Task: estimate the RPBE on rescaled r2SCAN geometries result for an unsupported nanowire of diameter 1.2 nm with its axis along [100], made of TaP (I41md) (periodic Ta12P12 cell of 24 atoms, competing spin-polarized solution, site moments reaching 0.29 μ_B and adding up to 0.01 μ_B per cell) (remark: functionals differ widely on its moments).
Answer: ΔE per 24-atom cell with respect to the magnetic configuration with moments of up to 0.3 μB totalling 0.04 μB 0.004 eV